{"compound": "trigonal InGaSb₂", "space_group": "P3m1", "system": "+1% biaxial strain parallel to (0001)", "method": "PBEsol", "cell length a [angstrom]": 4.488, "lattice parameter c [angstrom]": 7.300, "theoretical density [g/cc]": 5.582, "mean nearest-neighbour distance [angstrom]": 2.704, "shortest center-to-vertex distance in the In coordination polyhedron [angstrom]": 2.783, "largest In–ligand distance in the first coordination shell [angstrom]": 2.817}
{"compound": "NaCl-type terbium nitride", "system": "uniaxial strain ε = -0.8% along [111]", "measured": "unstrained TbN (Fm-3m): a = 4.92 Å; unstrained TbN (cubic, Fm-3m): density = 9.55 g/cm³ (298 K)", "method": "PBE", "cell length a [angstrom]": 4.900, "theoretical density [g/cc]": 9.761, "mean nearest-neighbour distance [angstrom]": 2.450, "shortest center-to-vertex distance in the Tb coordination polyhedron [angstrom]": 2.450, "largest Tb–ligand distance in the first coordination shell [angstrom]": 2.450, "mean transverse strain ε_trans [%]": 0.160}
{"compound": "Ga2AlAs3", "space_group": "P3m1", "system": "P3m1 order with 17% unlike pairs", "method": "PBE", "cell length a [angstrom]": 4.049, "lattice parameter c [angstrom]": 20.00, "theoretical density [g/cc]": 4.575, "mean nearest-neighbour distance [angstrom]": 2.483}
{"compound": "hexagonal Ag₃Cd", "space_group": "P6₃/mmc", "system": "uniaxial strain ε = +2% along [112̄0]", "method": "PBEsol", "cell length a [angstrom]": 5.786, "lattice parameter c [angstrom]": 4.734, "theoretical density [g/cc]": 10.40, "mean nearest-neighbour distance [angstrom]": 2.877, "shortest center-to-vertex distance in the Cd coordination polyhedron [angstrom]": 2.892, "largest Cd–ligand distance in the first coordination shell [angstrom]": 2.959}